With DFT (r2SCAN), we obtain for CuSc2AsS2 (I-4m2) a CBM effective mass of 1.11 m₀.

With DFT (PBEsol), we obtain for MgZnS2 (P-4m2) (+2% biaxial strain in the (001) plane, other dimensions held) a lowest Γ-point phonon frequency excluding acoustic modes (imaginary reported as negative) of 105.4 cm^-1, a relative permittivity ε_r (electronic contribution, averaged over directions) of 5.055, a directionally averaged long-wavelength refractive index of 2.248 and a refractive index difference n_e − n_o of -0.043.

With TASK, we obtain for HfAuIn (F-43m) a CBM effective mass of 0.39 m₀.

Calculations on ordered HfS0.5SeTe0.5 (P3m1) (-0.75% uniaxial strain along [11-20]) with BEEF-vdW yield a DOS within ~0.2 eV of E_F of 0.224 states/eV per atom, an energy relative to the unstrained structure of 0.438 meV atom⁻¹ and a longitudinal stress in uniaxial tension (+) or compression (−) of -0.617 GPa.

Calculations on Rb3TlCl4 (I4/mmm) (-1.5% biaxial strain in the (100) plane) with DFT (r2SCAN) yield a lowest Γ-point phonon frequency excluding acoustic modes (imaginary reported as negative) of 10.06 cm^-1, a relative permittivity ε_r (electronic contribution, averaged over directions) of 2.693 and a directionally averaged long-wavelength refractive index of 1.641.

Calculations on Ti2Co3Cu (R-3m) with AM05 yield a magnetization M of 0.17 μB/atom.

With SevenNet-l3i5 (machine-learned potential), we obtain for Sr4PbTe4Se (Cm) a volume per atom of 36.5 Å3/atom.

With DFT (r2SCAN), we obtain for NaMg4PAs2 (P4/mmm) a volume per atom of 23.5 Å3/atom.

With MACE-MPA-0 (machine-learned potential), we obtain for ZrIr2 (Cmmm) a lowest Γ-point phonon frequency excluding acoustic modes (imaginary reported as negative) of 73.98 cm^-1.

Calculations on Ga5AlAs2Sb4 (P3m1) with PET-OMAD-S (machine-learned potential) yield a volume per atom of 26.7 Å3/atom.

Calculations on NaBO2 (Cmc21) (-1.5% uniaxial strain along [010]) with DFT (r2SCAN) yield a lowest Γ-point phonon frequency excluding acoustic modes (imaginary reported as negative) of 46.42 cm^-1.

Calculations on PdPtF6 (R-3) with r²SCAN+SOC yield a DOS within ~0.2 eV of E_F of 1.095 states/eV per atom.

With DFT-LDA, we obtain for Cs2POF5 (I4mm) a volume per atom of 18.0 Å3/atom.

Experiment gives Ca2SnO4 (Pbam) a band gap of 5.05 eV. With evGW0@PBEsol, we obtain for Ca2SnO4 (Pnma) a calculated E_g^dir of 4.600 eV.

With hybrid DFT (HSE06), we obtain for Si5C3 (R3m) (-1% uniaxial strain along [0001]) a DOS within ~0.2 eV of E_F of 0.135 states/eV per atom, an energy relative to the unstrained structure of 1.858 meV atom⁻¹ and a longitudinal stress in uniaxial tension (+) or compression (−) of -4.718 GPa.

Calculations on ordered Mg0.5Hg0.5Se (P3m1) (on the lattice of MgHgS2) with DD-RSH-CAM yield a calculated electronic band gap of 1.70 eV.

Calculations on Si3Ge2Sn (I-4m2) with DFT (PBEsol) (remark: without LO-TO splitting) yield a highest-frequency Γ mode without LO–TO splitting of 450 cm^-1.

Calculations on ordered Ta0.5Nb0.5Pt (C2/m) (+2.4% biaxial strain in the (001) plane, other dimensions held) with DFT-LDA yield a DOS within ~0.2 eV of E_F of 0.883 states/eV per atom.

Calculations on VRh2Ni (P4/mmm) (on the lattice of TiRh2Ni) with SevenNet-l3i5 (machine-learned potential) (remark: without LO-TO splitting) yield a highest-frequency Γ mode without LO–TO splitting of 218 cm^-1.

Calculations on ZnCdSn3O8 (Cm) with PBEsol+D3(BJ) yield a volume per atom of 13.0 Å3/atom.

With WC, we obtain for Ag5Si (Amm2) a DOS within ~0.4 eV of E_F of 0.326 states/eV per atom.

Calculations on Mo2Sn3Sb (Fmm2) with PBEsol+SOC yield a DOS within ~0.2 eV of E_F of 0.519 states/eV per atom.

With hybrid DFT (HSE06), we obtain for Mg2NiCu3 (R-3m) (remark: without LO-TO splitting) a highest-frequency Γ mode without LO–TO splitting of 304 cm^-1.

With SOGGA, we obtain for Ir7Cd (Fm-3m) (on the lattice of Ir7In) (remark: doubtful) a DOS within ~0.2 eV of E_F of 0.806 states/eV per atom.